Relaxed structures from a DFT study of these cases:
- N on C's site with added H near the interface of SiO2 on the polar faces of 4H-SiC
- N on C's site near the interface of SiO2 on the polar faces of 4H-SiC

They can include metastable forms and reference structures, such as a clean host or a free molecule. Learned potentials proposed many of the starting structures, and made any amorphous part.

A periodic cell (C90H9NO63Si120, charge +2), relaxed in r2SCAN:
283
Lattice="11.0972 0 0 -0.4268 11.089 0 -0.8096 0.6209 25.9901" pbc="T T T"
C 4.06 4.637 0.497
C 4.929 1.636 0.64
C 3.171 7.627 0.619
C 7.959 1.042 0.727
C 0.971 5.303 0.717
C 6.157 6.865 0.693
C 8.276 9.028 0.696
C 2.316 10.561 0.749
C 10.849 0.113 0.755
C 1.884 2.384 0.751
C 10.011 3.052 0.777
C 7.031 3.891 0.77
C 9.183 6.068 0.807
C 0.183 8.291 0.796
C 5.302 9.817 0.777
Si 3.625 2.901 1.215
Si 2.753 5.855 1.151
Si 6.593 2.175 1.331
Si 5.736 5.133 1.277
Si 7.853 7.322 1.338
Si 4.876 8.086 1.318
Si 1.896 8.82 1.327
Si 7.033 10.322 1.252
Si 4.031 11.044 1.346
Si 1.458 0.662 1.362
Si 0.603 3.581 1.365
Si 8.736 4.318 1.374
Si -0.226 6.587 1.42
Si 9.982 9.501 1.361
Si 9.632 1.365 1.479
C 2.75 5.846 3.12
C 6.593 2.152 3.229
C 3.619 2.9 3.157
C 5.728 5.114 3.189
C 7.875 7.321 3.229
C 4.877 8.074 3.213
C 1.905 8.807 3.227
C 7.032 10.313 3.186
C 4.033 11.038 3.236
C 1.467 0.67 3.253
C 9.599 1.389 3.324
C 0.618 3.611 3.255
C 8.733 4.357 3.256
C -0.221 6.574 3.282
C 9.999 9.523 3.253
Si 6.17 0.43 3.843
Si 3.183 1.181 3.836
Si 5.31 3.39 3.821
Si 2.34 4.129 3.8
Si 7.437 5.596 3.838
Si 4.448 6.343 3.807
Si 1.497 7.074 3.835
Si 6.591 8.572 3.821
Si 3.606 9.309 3.85
Si 0.207 1.897 3.9
Si 8.296 2.634 3.873
Si 10.442 4.847 3.872
Si 9.581 7.806 3.873
Si 0.617 10.027 3.862
Si 8.725 10.751 3.882
C 5.316 3.386 5.738
C 2.343 4.129 5.73
C 7.442 5.598 5.742
C 4.454 6.347 5.726
C 1.493 7.076 5.745
C 6.589 8.567 5.733
C 6.168 0.419 5.754
C 3.183 1.176 5.757
C 0.197 1.9 5.788
C 8.294 2.633 5.77
C 10.438 4.855 5.762
C 9.585 7.809 5.767
C 3.607 9.308 5.762
C 0.62 10.031 5.771
C 8.722 10.756 5.775
Si 0.632 3.636 6.347
Si 5.732 5.118 6.345
Si 1.476 0.669 6.378
Si 9.575 1.395 6.37
Si 6.583 2.14 6.358
Si 3.619 2.899 6.352
Si 8.725 4.364 6.359
Si 2.763 5.849 6.367
Si -0.217 6.582 6.358
Si 7.865 7.33 6.351
Si 4.886 8.07 6.359
Si 1.906 8.8 6.375
Si 10.008 9.532 6.385
Si 7.015 10.277 6.381
Si 4.035 11.031 6.371
C 0.63 3.646 8.242
C 5.731 5.119 8.244
C -0.212 6.585 8.249
C 7.864 7.335 8.239
C 1.473 0.683 8.293
C 9.571 1.393 8.259
C 6.577 2.131 8.274
C 3.621 2.896 8.288
C 8.73 4.359 8.253
C 2.761 5.846 8.283
C 4.886 8.071 8.269
C 1.905 8.801 8.283
C 10.011 9.538 8.285
C 7.012 10.282 8.289
C 4.03 11.031 8.309
Si 1.895 2.437 8.822
Si 10.032 3.106 8.84
Si 6.994 3.87 8.832
Si 9.163 6.118 8.825
Si 7.872 0.913 8.909
Si 4.886 1.659 8.884
Si 4.044 4.627 8.906
Si 1.053 5.355 8.901
Si 6.168 6.841 8.885
Si 3.19 7.571 8.913
Si 0.195 8.301 8.899
Si 8.296 9.046 8.9
Si 5.312 9.784 8.917
Si 2.319 10.521 8.902
Si -0.674 11.266 8.896
H 2.533 1.462 10.539
C 10.062 3.075 10.714
C 6.975 3.841 10.693
C 9.163 6.113 10.681
C 7.852 0.922 10.83
C 1.99 2.397 10.794
C 4.065 4.614 10.826
C 1.066 5.308 10.825
C 6.169 6.842 10.791
C 3.195 7.564 10.829
C 0.196 8.285 10.8
C 8.287 9.042 10.805
C 5.3 9.807 10.832
C 2.319 10.543 10.818
C -0.703 11.26 10.805
N 4.877 1.665 10.885
Si 8.738 4.351 11.11
Si 5.791 5.113 11.408
Si -0.257 6.545 11.413
Si 7.884 7.297 11.404
Si 1.896 8.778 11.44
Si 9.997 9.513 11.418
Si 1.375 0.552 11.504
Si 9.565 1.422 11.478
Si 6.631 2.176 11.47
Si 0.573 3.62 11.484
Si 2.769 5.843 11.474
Si 4.9 8.063 11.482
Si 7.019 10.273 11.462
Si 4.018 10.976 11.509
Si 3.658 2.968 11.552
C 8.742 4.329 12.835
C 1.467 0.67 13.305
C 5.822 5.081 13.282
C -0.282 6.523 13.314
C 7.903 7.265 13.299
C 1.878 8.793 13.311
C 10.016 9.548 13.285
C 7.019 10.275 13.344
C 9.579 1.444 13.449
C 6.606 2.171 13.378
C 0.578 3.604 13.41
C 2.789 5.855 13.373
C 4.921 8.056 13.42
C 4.021 10.992 13.399
C 3.6 2.914 13.464
Si 7.643 5.435 13.818
Si 8.357 2.875 13.902
Si 10.195 4.786 13.868
Si 1.422 7.065 13.922
Si 9.594 7.804 13.878
Si 0.61 10.021 13.934
Si 6.174 0.422 13.99
Si 3.166 1.142 13.988
Si 0.213 1.867 14.034
Si 5.364 3.422 13.993
Si 4.562 6.3 13.95
Si 6.666 8.52 13.992
Si 8.726 10.765 13.961
Si 2.248 4.202 14.066
Si 3.557 9.204 14.06
C 8.72 4.394 15.165
H 1.259 7.145 15.366
O 9.54 7.941 15.502
O 6.041 0.446 15.592
O 2.955 1.03 15.606
O 5.521 3.626 15.612
O 4.806 6.16 15.568
O 6.993 8.558 15.615
O 0.67 10.216 15.565
O 8.736 10.511 15.584
O 0.438 1.666 15.677
O 1.985 4.472 15.668
O 3.324 8.945 15.666
Si 8.488 9.002 16.171
Si 1.534 0.548 16.266
H 8.703 4.429 16.251
Si 5.19 4.915 16.555
Si 2.391 5.127 17.122
O 2.442 6.743 17.087
Si 3.079 8.241 17.141
Si 6.223 0.74 17.17
H 10.425 1.81 17.167
O 7.455 1.773 17.309
O 3.872 4.556 17.407
O 6.277 5.285 17.675
O 8.761 8.956 17.729
O 4.885 1.442 17.763
O 4.546 8.167 17.79
O 6.087 10.385 17.853
O 1.235 11.508 17.854
O 10.007 1.512 17.983
O 2.085 9.107 18.073
O 1.49 4.569 18.334
Si 8.595 2.149 18.402
O 8.72 3.773 18.505
Si 5.582 9.057 18.649
O 8.951 6.475 18.698
Si 8.393 7.976 18.966
Si 1.475 10.317 18.972
O 6.78 8.054 19.052
Si 4.556 2.207 19.165
O 2.995 2.602 19.277
Si 5.893 5.031 19.281
O 5.498 3.474 19.408
Si 8.713 5.069 19.487
O 0.051 10.011 19.648
Si 1.88 3.694 19.669
H 4.836 5.923 19.747
O 8.129 1.451 19.783
O 4.847 9.556 19.978
O 0.531 2.978 20.205
O 7.242 5.221 20.15
O 2.5 10.655 20.193
O 4.96 1.157 20.313
O 9.047 8.576 20.298
O 9.82 4.861 20.634
Si 4.055 10.756 20.692
Si 10.085 9.693 20.829
O 2.432 4.655 20.878
Si 8.656 1.166 21.284
Si -0.513 3.594 21.301
O 9.242 10.988 21.306
O 9.512 2.476 21.725
O 1.05 6.705 21.75
O -0.224 9.04 22.083
O 7.345 0.928 22.221
Si 1.648 5.254 22.175
O 4.524 10.648 22.237
O 0.411 4.219 22.499
Si 0.195 7.644 22.755
Si 5.62 11.517 23.075
O 9.964 6.803 23.197
O 2.531 5.52 23.506
O 5.214 1.565 23.831
O 8.826 4.467 24.095
O 1.141 7.917 24.05
O 4.112 3.704 24.22
O 9.764 2.037 24.311
O 5.086 5.991 24.31
O 3.938 8.184 24.264
O 6.683 8.246 24.273
O 2.391 10.121 24.329
O 8.71 10.376 24.328
O 6.158 10.655 24.322
O -0.002 11.238 24.326
O 2.613 1.592 24.364
Si 9.589 5.883 24.461
Si 3.682 5.181 24.595
Si 4.07 2.207 24.74
Si 5.324 7.516 24.808
Si 2.443 8.564 24.754
Si 7.319 9.669 24.828
Si 1.498 11.322 24.89
Si 9.631 11.629 24.874
Si 8.794 3.126 25.033
O 7.442 2.144 25.321
O -0.095 5.66 25.28
O 8.555 6.773 25.352
H 0.993 3.016 25.645
H 6.252 4.5 25.665
H -0.645 8.865 25.69
H 4.459 10.448 25.674

A periodic cell (C90H9NO63Si120), relaxed in r2SCAN:
283
Lattice="11.0972 0 0 -0.4268 11.089 0 -0.8096 0.6209 25.9901" pbc="T T T"
C 4.058 4.633 0.501
C 4.928 1.632 0.641
C 3.168 7.623 0.621
C 7.957 1.037 0.729
C 0.968 5.298 0.723
C 6.156 6.86 0.694
C 8.273 9.023 0.697
C 10.845 0.108 0.758
C 1.881 2.379 0.753
C 10.008 3.048 0.779
C 7.03 3.887 0.772
C 9.179 6.062 0.813
C 0.178 8.284 0.796
C 5.3 9.812 0.777
C 2.313 10.557 0.751
Si 3.621 2.896 1.229
Si 2.75 5.851 1.165
Si 6.593 2.172 1.34
Si 5.736 5.127 1.289
Si 7.85 7.317 1.349
Si 4.875 8.082 1.327
Si 1.891 8.814 1.335
Si 7.03 10.317 1.265
Si 1.455 0.658 1.374
Si 0.6 3.576 1.377
Si 8.733 4.312 1.39
Si -0.229 6.581 1.433
Si 9.979 9.496 1.373
Si 4.029 11.039 1.356
Si 9.627 1.362 1.491
C 2.746 5.842 3.119
C 6.59 2.147 3.226
C 3.615 2.897 3.156
C 5.726 5.109 3.189
C 7.872 7.315 3.232
C 4.875 8.067 3.21
C 1.899 8.801 3.222
C 7.031 10.307 3.186
C 4.031 11.032 3.234
C 1.463 0.666 3.254
C 9.595 1.386 3.328
C 0.611 3.606 3.254
C 8.73 4.35 3.264
C -0.226 6.567 3.287
C 9.996 9.517 3.254
Si 5.309 3.383 3.834
Si 2.332 4.126 3.812
Si 4.444 6.337 3.819
Si 1.492 7.07 3.849
Si 6.588 8.567 3.833
Si 6.169 0.427 3.853
Si 3.18 1.176 3.851
Si 0.204 1.894 3.917
Si 8.289 2.627 3.895
Si 10.44 4.839 3.894
Si 7.435 5.591 3.854
Si 9.579 7.801 3.887
Si 3.601 9.299 3.855
Si 0.616 10.022 3.875
Si 8.723 10.747 3.895
C 6.171 0.414 5.743
C 5.315 3.381 5.731
C 2.33 4.131 5.718
C 7.44 5.593 5.747
C 4.45 6.338 5.726
C 1.488 7.074 5.748
C 6.587 8.562 5.735
C 3.602 9.292 5.745
C 3.183 1.173 5.754
C 0.192 1.897 5.791
C 8.281 2.625 5.783
C 10.437 4.844 5.775
C 9.582 7.804 5.771
C 0.619 10.026 5.768
C 8.722 10.751 5.778
Si 1.474 0.667 6.397
Si 9.571 1.394 6.392
Si 6.562 2.129 6.4
Si 3.61 2.91 6.358
Si 0.638 3.623 6.393
Si 8.721 4.355 6.381
Si 5.728 5.108 6.359
Si 2.756 5.844 6.38
Si -0.22 6.574 6.376
Si 7.863 7.325 6.364
Si 4.88 8.062 6.368
Si 1.905 8.801 6.397
Si 10.01 9.529 6.399
Si 7.014 10.275 6.393
Si 4.042 11.011 6.365
C 3.612 2.959 8.225
C 5.733 5.115 8.249
C 7.863 7.332 8.243
C 4.066 10.965 8.235
C 1.452 0.664 8.274
C 9.559 1.391 8.268
C 6.517 2.108 8.303
C 0.654 3.613 8.274
C 8.72 4.349 8.263
C 2.753 5.856 8.284
C -0.215 6.579 8.255
C 4.889 8.053 8.269
C 1.908 8.816 8.291
C 10.011 9.532 8.287
C 7.021 10.275 8.29
Si 6.972 3.838 8.844
Si 9.159 6.109 8.832
Si 7.846 0.922 8.916
Si 4.708 1.607 8.938
Si 1.971 2.362 8.94
Si 10.046 3.103 8.855
Si 4.034 4.627 8.897
Si 1.051 5.335 8.911
Si 6.167 6.83 8.889
Si 3.18 7.579 8.915
Si 0.206 8.305 8.903
Si 8.301 9.045 8.905
Si 5.317 9.774 8.902
Si 2.353 10.58 8.929
Si -0.672 11.267 8.904
H 3.29 1.213 9.589
C 10.052 3.094 10.725
C 6.969 3.84 10.705
C 9.157 6.117 10.686
C 7.857 0.926 10.84
C 4.048 4.591 10.825
C 1.051 5.344 10.831
C 6.164 6.837 10.794
C 3.195 7.563 10.832
C 0.194 8.299 10.802
C 8.295 9.048 10.807
C 5.307 9.807 10.826
C 2.336 10.522 10.833
C -0.674 11.276 10.807
C 1.916 2.417 10.863
N 4.916 1.663 10.959
Si 8.731 4.352 11.114
Si 1.467 0.676 11.429
Si 5.77 5.1 11.403
Si -0.258 6.563 11.407
Si 7.882 7.302 11.4
Si 1.898 8.792 11.439
Si 10.014 9.545 11.408
Si 9.584 1.428 11.464
Si 6.625 2.173 11.483
Si 3.594 2.912 11.531
Si 0.602 3.629 11.477
Si 2.763 5.838 11.463
Si 4.897 8.067 11.471
Si 7.022 10.278 11.453
Si 4.02 10.988 11.506
C 8.736 4.339 12.841
C 1.472 0.677 13.288
C 5.813 5.084 13.286
C -0.288 6.536 13.314
C 7.899 7.273 13.301
C 1.876 8.793 13.317
C 10.015 9.56 13.283
C 7.02 10.28 13.345
C 9.581 1.454 13.45
C 6.615 2.178 13.4
C 0.561 3.63 13.436
C 2.783 5.857 13.374
C 4.918 8.059 13.42
C 4.023 10.991 13.41
C 3.592 2.916 13.473
Si 7.635 5.442 13.816
Si 8.358 2.883 13.904
Si 10.192 4.798 13.872
Si 4.552 6.302 13.941
Si 1.417 7.069 13.916
Si 9.594 7.817 13.867
Si 0.615 10.044 13.909
Si 8.73 10.778 13.949
Si 6.173 0.426 13.985
Si 3.157 1.146 13.982
Si 0.222 1.876 14.016
Si 5.351 3.42 13.986
Si 6.661 8.527 13.983
Si 3.553 9.212 14.049
Si 2.243 4.199 14.061
C 8.712 4.412 15.169
H 1.258 7.132 15.364
O 9.536 7.95 15.499
O 6.051 0.436 15.599
O 2.959 1.028 15.613
O 5.508 3.628 15.617
O 4.792 6.168 15.571
O 6.986 8.567 15.617
O 0.67 10.213 15.557
O 8.731 10.523 15.583
O 0.43 1.663 15.678
O 2.009 4.474 15.68
O 3.331 8.952 15.669
Si 1.531 0.547 16.245
Si 8.485 9.012 16.152
H 8.69 4.452 16.254
Si 5.188 4.921 16.543
H 10.399 1.752 17.112
Si 2.402 5.134 17.118
O 2.442 6.751 17.108
Si 3.08 8.248 17.129
Si 6.219 0.748 17.162
O 7.446 1.786 17.321
O 3.884 4.577 17.435
O 6.281 5.286 17.67
O 8.753 8.964 17.719
O 4.882 1.455 17.76
O 4.544 8.175 17.797
O 1.228 11.509 17.845
O 6.08 10.405 17.877
O 10.009 1.525 17.968
O 2.093 9.108 18.081
O 1.498 4.581 18.34
Si 8.601 2.154 18.394
O 8.723 3.777 18.521
Si 5.578 9.066 18.649
O 8.951 6.484 18.704
Si 8.391 7.988 18.953
Si 1.477 10.327 18.957
O 6.778 8.065 19.059
Si 4.557 2.216 19.16
O 2.995 2.605 19.291
Si 5.888 5.04 19.268
O 5.495 3.483 19.422
Si 8.706 5.078 19.49
Si 1.882 3.704 19.666
H 4.837 5.934 19.741
O 0.059 10.017 19.655
O 8.146 1.455 19.782
O 4.845 9.553 19.989
O 7.234 5.231 20.148
O 0.528 2.993 20.205
O 2.501 10.67 20.186
O 4.968 1.162 20.305
O 9.046 8.587 20.288
O 9.809 4.871 20.645
Si 4.055 10.764 20.686
Si 10.088 9.696 20.826
O 2.432 4.657 20.886
Si 8.661 1.17 21.284
Si -0.516 3.603 21.301
O 9.248 10.991 21.311
O 9.516 2.48 21.728
O 1.044 6.703 21.754
O -0.231 9.034 22.082
O 7.345 0.933 22.216
Si 1.648 5.255 22.182
O 4.519 10.663 22.234
O 0.409 4.221 22.502
Si 0.189 7.641 22.762
Si 5.62 11.524 23.076
O 9.958 6.8 23.202
O 2.529 5.522 23.512
O 5.216 1.574 23.832
O 1.139 7.916 24.049
O 8.832 4.459 24.093
O 4.097 3.701 24.217
O 9.764 2.032 24.314
O 5.08 5.988 24.308
O 3.934 8.18 24.264
O 6.675 8.246 24.272
O 2.384 10.114 24.328
O 8.705 10.375 24.328
O 6.158 10.654 24.312
O -0.005 11.235 24.328
O 2.616 1.581 24.36
Si 9.585 5.877 24.471
Si 3.676 5.178 24.608
Si 4.067 2.206 24.749
Si 5.32 7.512 24.817
Si 2.44 8.56 24.764
Si 7.315 9.668 24.836
Si 1.495 11.317 24.899
Si 9.629 11.625 24.885
Si 8.795 3.121 25.042
O 7.444 2.137 25.32
O -0.098 5.666 25.281
O 8.539 6.758 25.353
H 0.99 3.011 25.647
H 6.255 4.498 25.667
H -0.654 8.857 25.691
H 4.458 10.444 25.674

A periodic cell (C90H9NO63Si120, charge +1, net moment 1 μB), relaxed in r2SCAN:
283
Lattice="11.0972 0 0 -0.4268 11.089 0 -0.8096 0.6209 25.9901" pbc="T T T"
C 4.059 4.633 0.502
C 4.929 1.632 0.644
C 3.169 7.622 0.624
C 7.958 1.038 0.732
C 0.969 5.299 0.723
C 6.156 6.861 0.697
C 8.274 9.024 0.698
C 10.848 0.109 0.759
C 1.883 2.379 0.755
C 10.01 3.048 0.782
C 7.03 3.887 0.775
C 9.181 6.063 0.812
C 0.181 8.286 0.799
C 5.301 9.813 0.78
C 2.315 10.557 0.753
Si 3.623 2.896 1.225
Si 2.752 5.851 1.162
Si 6.593 2.172 1.339
Si 5.736 5.128 1.286
Si 7.851 7.318 1.345
Si 4.875 8.082 1.325
Si 1.894 8.815 1.334
Si 7.031 10.318 1.261
Si 1.456 0.658 1.37
Si 0.602 3.576 1.375
Si 8.735 4.314 1.385
Si -0.227 6.582 1.429
Si 9.98 9.496 1.369
Si 4.03 11.04 1.353
Si 9.63 1.362 1.488
C 2.748 5.841 3.124
C 6.592 2.148 3.232
C 3.617 2.896 3.16
C 5.726 5.109 3.193
C 7.873 7.316 3.233
C 4.876 8.069 3.215
C 1.902 8.802 3.228
C 7.032 10.308 3.188
C 4.032 11.033 3.238
C 1.465 0.665 3.256
C 9.598 1.385 3.328
C 0.616 3.607 3.259
C 8.732 4.353 3.263
C -0.224 6.568 3.287
C 9.997 9.518 3.256
Si 3.181 1.176 3.845
Si 5.308 3.385 3.832
Si 2.337 4.124 3.812
Si 7.436 5.592 3.849
Si 4.446 6.338 3.817
Si 1.494 7.069 3.845
Si 6.589 8.568 3.83
Si 6.17 0.426 3.85
Si 0.206 1.893 3.912
Si 8.294 2.629 3.885
Si 10.442 4.841 3.887
Si 9.579 7.801 3.882
Si 3.604 9.303 3.856
Si 0.616 10.022 3.871
Si 8.724 10.748 3.891
C 5.313 3.38 5.742
C 2.339 4.124 5.734
C 7.44 5.594 5.747
C 4.452 6.341 5.729
C 1.491 7.071 5.749
C 6.588 8.563 5.737
C 6.17 0.415 5.752
C 3.181 1.171 5.757
C 0.195 1.896 5.792
C 8.29 2.628 5.777
C 10.439 4.846 5.772
C 9.583 7.804 5.771
C 3.604 9.3 5.759
C 0.619 10.025 5.771
C 8.722 10.752 5.779
Si 1.474 0.665 6.388
Si 9.575 1.392 6.384
Si 6.578 2.135 6.375
Si 3.612 2.895 6.364
Si 0.636 3.626 6.379
Si 8.724 4.359 6.372
Si 5.729 5.112 6.356
Si 2.76 5.844 6.379
Si -0.219 6.576 6.37
Si 7.864 7.326 6.36
Si 4.884 8.065 6.367
Si 1.904 8.796 6.386
Si 10.008 9.528 6.395
Si 7.015 10.274 6.39
Si 4.037 11.023 6.368
C 5.728 5.115 8.249
C 7.862 7.332 8.243
C 1.457 0.664 8.279
C 9.568 1.392 8.265
C 6.565 2.123 8.283
C 3.617 2.912 8.277
C 0.641 3.627 8.265
C 8.726 4.355 8.258
C 2.757 5.845 8.286
C -0.215 6.58 8.253
C 4.885 8.062 8.271
C 1.905 8.796 8.285
C 10.009 9.533 8.287
C 7.016 10.278 8.291
C 4.048 11.003 8.28
Si 6.988 3.861 8.842
Si 9.16 6.114 8.832
Si 7.869 0.914 8.918
Si 4.851 1.645 8.908
Si 1.911 2.394 8.922
Si 10.037 3.106 8.856
Si 4.037 4.624 8.916
Si 1.05 5.346 8.915
Si 6.166 6.835 8.892
Si 3.186 7.568 8.92
Si 0.195 8.3 8.905
Si 8.297 9.043 8.908
Si 5.318 9.776 8.919
Si 2.326 10.528 8.912
Si -0.676 11.263 8.911
H 3.196 1.175 9.603
C 10.053 3.093 10.723
C 6.969 3.842 10.7
C 9.157 6.119 10.685
C 7.857 0.926 10.835
C 1.919 2.406 10.848
C 4.047 4.594 10.832
C 1.051 5.343 10.831
C 6.163 6.838 10.795
C 3.195 7.564 10.832
C 0.193 8.3 10.802
C 8.293 9.047 10.808
C 5.307 9.805 10.832
C 2.333 10.535 10.82
C -0.678 11.276 10.809
N 4.899 1.659 10.902
Si 8.733 4.355 11.116
Si 1.455 0.673 11.436
Si 5.772 5.103 11.409
Si -0.26 6.563 11.413
Si 7.881 7.302 11.406
Si 1.895 8.789 11.439
Si 10.01 9.543 11.414
Si 9.582 1.43 11.472
Si 6.629 2.176 11.475
Si 3.589 2.92 11.53
Si 0.599 3.631 11.478
Si 2.761 5.841 11.471
Si 4.897 8.064 11.481
Si 7.024 10.278 11.461
Si 4.02 10.979 11.506
C 8.734 4.34 12.841
C 1.47 0.678 13.286
C 5.812 5.084 13.285
C -0.289 6.535 13.316
C 7.898 7.272 13.302
C 1.876 8.798 13.311
C 10.013 9.56 13.284
C 7.018 10.281 13.346
C 9.579 1.454 13.449
C 6.605 2.176 13.384
C 0.562 3.627 13.428
C 2.782 5.859 13.375
C 4.917 8.059 13.421
C 4.021 10.995 13.401
C 3.589 2.914 13.463
Si 7.633 5.442 13.82
Si 8.355 2.882 13.902
Si 10.19 4.796 13.873
Si 4.553 6.302 13.947
Si 1.416 7.072 13.918
Si 9.592 7.817 13.873
Si 0.612 10.045 13.912
Si 6.171 0.427 13.986
Si 3.154 1.146 13.982
Si 0.221 1.875 14.02
Si 5.348 3.421 13.984
Si 6.662 8.527 13.989
Si 8.728 10.777 13.956
Si 2.24 4.202 14.063
Si 3.552 9.212 14.053
C 8.708 4.407 15.168
H 1.258 7.147 15.364
O 9.534 7.951 15.501
O 6.045 0.445 15.594
O 2.957 1.028 15.608
O 5.505 3.625 15.61
O 4.798 6.165 15.571
O 6.987 8.568 15.618
O 0.669 10.217 15.555
O 8.731 10.523 15.584
O 0.433 1.665 15.675
O 2 4.474 15.676
O 3.326 8.951 15.666
Si 8.484 9.013 16.162
Si 1.531 0.548 16.251
H 8.686 4.443 16.254
Si 5.187 4.916 16.547
H 10.405 1.772 17.129
Si 2.396 5.133 17.121
O 2.441 6.75 17.097
Si 3.078 8.247 17.133
Si 6.219 0.749 17.165
O 7.447 1.784 17.316
O 3.878 4.569 17.425
O 6.279 5.28 17.669
O 8.756 8.965 17.725
O 4.881 1.453 17.761
O 4.544 8.175 17.791
O 1.228 11.508 17.846
O 6.081 10.399 17.865
O 10.006 1.52 17.972
O 2.088 9.109 18.076
O 1.494 4.579 18.339
Si 8.598 2.154 18.397
O 8.722 3.777 18.515
Si 5.578 9.064 18.647
O 8.95 6.483 18.702
Si 8.39 7.985 18.959
Si 1.474 10.324 18.961
O 6.777 8.062 19.054
Si 4.554 2.214 19.162
O 2.992 2.604 19.285
Si 5.889 5.037 19.271
O 5.493 3.481 19.419
Si 8.708 5.077 19.489
Si 1.879 3.701 19.668
H 4.836 5.933 19.738
O 0.055 10.014 19.652
O 8.139 1.456 19.783
O 4.845 9.555 19.983
O 7.235 5.229 20.147
O 0.527 2.99 20.206
O 2.499 10.665 20.187
O 4.963 1.161 20.308
O 9.044 8.584 20.294
O 9.81 4.87 20.642
Si 4.054 10.761 20.686
Si 10.086 9.696 20.827
O 2.431 4.655 20.884
Si 8.659 1.17 21.284
Si -0.517 3.601 21.302
O 9.246 10.992 21.31
O 9.512 2.48 21.73
O 1.048 6.705 21.755
O -0.23 9.037 22.084
O 7.345 0.931 22.219
Si 1.647 5.255 22.18
O 4.519 10.658 22.234
O 0.407 4.222 22.503
Si 0.191 7.643 22.759
Si 5.62 11.519 23.075
O 9.962 6.801 23.203
O 2.529 5.519 23.512
O 5.216 1.567 23.835
O 8.829 4.462 24.099
O 1.138 7.917 24.052
O 4.104 3.7 24.222
O 9.764 2.033 24.316
O 5.082 5.987 24.312
O 3.936 8.179 24.267
O 6.679 8.243 24.277
O 2.389 10.116 24.333
O 8.707 10.373 24.331
O 6.158 10.652 24.316
O -0.003 11.234 24.33
O 2.615 1.585 24.366
Si 9.588 5.879 24.468
Si 3.678 5.177 24.603
Si 4.069 2.204 24.747
Si 5.321 7.511 24.816
Si 2.441 8.56 24.762
Si 7.316 9.667 24.833
Si 1.497 11.317 24.898
Si 9.63 11.625 24.881
Si 8.795 3.122 25.04
O 7.443 2.139 25.324
O -0.096 5.661 25.285
O 8.548 6.765 25.355
H 0.992 3.012 25.65
H 6.253 4.497 25.67
H -0.649 8.858 25.694
H 4.458 10.444 25.677
